cubic In2O3 (Ia-3) doped with 1.9×10²¹ cm⁻³ Zr (6.25% of the In sites), periodic supercell, dopant charge state q = 0, site next to 6 O, undoped r2SCAN cell parameters, site point group 2, SOC not included by TASK on r²SCAN geometries (remark: not checked against measurements; another form is close in energy, and other methods may prefer it) => number of delocalised electrons contributed per dopant 1
As-site-doped GaAs (F-43m) with 8.1×10²⁰ Te atoms per cm³ (3.7% of that sublattice), periodically doped with neutral impurities, r2SCAN cell parameters from before doping, excluding SOC by DFT-r2SCAN (remark: not checked against measurements) => number of delocalised electrons contributed per dopant 1
β-Ga2O3 (C2/m) with Hf on 8.33% of the Ga sites (3.2×10²¹ cm⁻³), periodic array of neutral dopants, site beside 6 O, at the undoped r2SCAN lattice, no spin-orbit coupling by HSE06 on r²SCAN geometries (remark: not checked against measurements) => number of delocalised electrons contributed per dopant 1, theoretical bandgap of the undoped material 4.151 eV
P-doped 3C-SiC (F-43m) with 3.12% of the C sites substituted (1.5×10²¹ cm⁻³), periodically doped with neutral impurities, r2SCAN cell parameters from before doping, excluding SOC by LAK on r²SCAN geometries (remark: not checked against measurements) => number of delocalised electrons contributed per dopant 1
germanium-doped In2O3 (Ia-3) containing 9.5×10²⁰ cm⁻³ of substitutional Ge_In (3.12% of that sublattice), periodic supercell, dopant charge state q = 0, site next to 6 O, undoped r2SCAN cell parameters, site point group -3, SOC not included by LAK on r²SCAN geometries (remark: not checked against measurements; another form is close in energy, and other methods may prefer it) => number of delocalised electrons contributed per dopant 1
0.463 at.% As-substituted Ge (Fd-3m, impurity density 2.0×10²⁰ cm⁻³), neutral dopants arranged periodically, fixed undoped r2SCAN cell, without spin-orbit interaction, E_c evaluated at L by TASK on r²SCAN geometries (remark: not checked against measurements) => number of delocalised electrons contributed per dopant 1
P-substituted SnO2 (P42/mnm, Sn-site dopant fraction x = 6.25%, N_P = 1.7×10²¹ cm⁻³), periodically doped with neutral impurities, r2SCAN cell parameters from before doping, excluding SOC by TASK on r²SCAN geometries (remark: not checked against measurements) => number of delocalised electrons contributed per dopant 1
InGaZnO4 (R3m) with Sn on 25% of the Ga sites (3.1×10²¹ cm⁻³), crystal with Ga and Zn in separate layers, periodic array of neutral dopants, at the undoped r2SCAN lattice, no spin-orbit coupling by LAK on r²SCAN geometries (remark: not checked against measurements) => number of delocalised electrons contributed per dopant 1
heavily Hf-doped ZnO (P6₃mc) at a doping level of 5.9×10²⁰ cm⁻³ (1.39% of Zn replaced), periodically doped with neutral impurities, r2SCAN cell parameters from before doping, excluding SOC by DFT-r2SCAN (remark: not checked against measurements) => number of delocalised electrons contributed per dopant 2
R3m InGaZnO4 with 25% of the Zn atoms replaced by Y (3.1×10²¹ cm⁻³), periodically doped crystal, Ga and Zn segregated by layer, neutral dopants, cell held at the pristine r2SCAN size and shape, no spin-orbit interaction by TASK on r²SCAN geometries (remark: not checked against measurements) => number of delocalised electrons contributed per dopant 1
heavily tellurium-doped silicon (Fd-3m, 3.12% of sites substituted, 1.5×10²¹ cm⁻³), periodically doped with neutral impurities, r2SCAN cell parameters from before doping, excluding SOC by LAK on r²SCAN geometries (remark: not checked against measurements) => number of delocalised electrons contributed per dopant 2
cubic In2O3 (Ia-3) doped with 1.9×10²¹ cm⁻³ Sn (6.25% of the In sites), periodic supercell, dopant charge state q = 0, site next to 6 O, undoped r2SCAN cell parameters, site point group -3, SOC not included by HSE06 on r²SCAN geometries (remark: not checked against measurements; another form is close in energy, and other methods may prefer it) => number of delocalised electrons contributed per dopant 1
R3m InGaZnO4 with 25% of the Zn atoms replaced by Hf (3.1×10²¹ cm⁻³), periodically doped crystal, Ga and Zn segregated by layer, neutral dopants, cell held at the pristine r2SCAN size and shape, no spin-orbit interaction by LAK on r²SCAN geometries (remark: not checked against measurements) => number of delocalised electrons contributed per dopant 2
SnO2 (P42/mnm) with Cl on 3.12% of the O sites (1.7×10²¹ cm⁻³), periodic array of neutral dopants, at the undoped r2SCAN lattice, site symmetry mm2, no spin-orbit coupling by DFT-r2SCAN (remark: not checked against measurements; another form is close in energy, and other methods may prefer it) => number of delocalised electrons contributed per dopant 1
Ga-site-doped GaAs (F-43m) with 8.1×10²⁰ Sn atoms per cm³ (3.7% of that sublattice), periodically doped with neutral impurities, r2SCAN cell parameters from before doping, excluding SOC by LAK on r²SCAN geometries (remark: not checked against measurements) => number of delocalised electrons contributed per dopant 1
heavily zirconium-doped β-Ga2O3 (C2/m) with dopants occupying 4.17% of the gallium sites (1.6×10²¹ atoms/cm³), dopants: neutral and periodic, site neighbors: 6 O, lattice: undoped r2SCAN, site symmetry: m, SOC: off by HSE06 on r²SCAN geometries (remark: not checked against measurements) => number of delocalised electrons contributed per dopant 1, theoretical bandgap of the undoped material 4.149 eV
4H polytype of SiC (P6₃mc) with phosphorus substituted for 2.78% of its silicon atoms (1.3×10²¹ dopants per cm³), neutral dopant in a periodic supercell, quasi-cubic site with 4 C neighbors, undoped r2SCAN lattice parameters, 3m site symmetry, without SOC by HSE06 on r²SCAN geometries (remark: not checked against measurements; another form is close in energy, and other methods may prefer it) => number of delocalised electrons contributed per dopant 1
3C-SiC:Te (F-43m, 1.56% of Si sites, [Te] = 7.6×10²⁰ cm⁻³), periodically doped with neutral impurities, r2SCAN cell parameters from before doping, excluding SOC by HSE06 on r²SCAN geometries (remark: not checked against measurements) => number of delocalised electrons contributed per dopant 2, theoretical bandgap of the undoped material 2.223 eV
SiGe (F-43m) with Sb on 6.25% of the Ge sites (1.5×10²¹ cm⁻³), ordered alloy, periodic array of neutral dopants, at the undoped r2SCAN lattice, no spin-orbit coupling by HSE06 on r²SCAN geometries (remark: not checked against measurements) => number of delocalised electrons contributed per dopant 1, theoretical bandgap of the undoped material 1.091 eV
InGaZnO4 (R3m) with Nb on 11.1% of the In sites (1.4×10²¹ cm⁻³), crystal with Ga and Zn in separate layers, periodic array of neutral dopants, at the undoped r2SCAN lattice, site symmetry m, no spin-orbit coupling by HSE06 on r²SCAN geometries (remark: not checked against measurements; another form is close in energy, and other methods may prefer it; one dopant per cell can't show mixed charge states) => number of delocalised electrons contributed per dopant 1
crystalline Si3Ge (P-4m2) with 2.5×10²⁰ cm⁻³ of Sb impurities at 2.08% Ge-site occupancy, non-SOC calculation, ordered alloy host at its undoped r2SCAN lattice constants, periodic neutral impurity array by TASK on r²SCAN geometries (remark: not checked against measurements) => number of delocalised electrons contributed per dopant 1
P63mc ZnO containing 1.2×10²¹ cm⁻³ of I_O substitutional defects (2.78% of O sites), periodically doped with neutral impurities, r2SCAN cell parameters from before doping, excluding SOC by LAK on r²SCAN geometries (remark: not checked against measurements) => number of delocalised electrons contributed per dopant 1
0.463 at.% P-substituted Ge (Fd-3m, impurity density 2.0×10²⁰ cm⁻³), neutral dopants arranged periodically, fixed undoped r2SCAN cell, without spin-orbit interaction, E_c evaluated at L by DFT-r2SCAN (remark: not checked against measurements) => number of delocalised electrons contributed per dopant 1
P63mc ZnO containing 2.6×10²¹ cm⁻³ of Zr_Zn substitutional defects (6.25% of Zn sites), periodically doped with neutral impurities, r2SCAN cell parameters from before doping, excluding SOC by HSE06 on r²SCAN geometries (remark: not checked against measurements) => number of delocalised electrons contributed per dopant 2, theoretical bandgap of the undoped material 2.514 eV